{"compound": "gas-phase abstraction pathway from TiI4 + SiH3 to TiI3 + SiH3I", "method": "ωB97X-D3(BJ)", "Hirshfeld charge q(Ti) in the first product [e]": 0.28, "length of the newly formed Si–I bond in the second product [angstrom]": 2.42, "Mayer bond order between the newly bonded Si and I atoms in the second product": 1.14, "q(Si) (Hirshfeld, second product) [e]": 0.28}